DFT results

We ran r²SCAN+rVV10 on CdZr$_3$O (cadmium zirconium oxide) (space group Cmcm) (cell parameters taken from MgZr$_3$O) and found that its computed band gap is 0.00 eV.
We ran r²SCAN+rVV10 on Sn2Pt2S3Se5 (space group Pm) (on the lattice of Ti2Pt2S3Se5) and found that its median energy of the optical transitions is 3.337 eV.